{"compound": "Mg2HfTa3N6", "space_group": "P6_3/mcm, #193", "method": "r2SCAN", "ΔEf [eV atom⁻¹]": -1.53}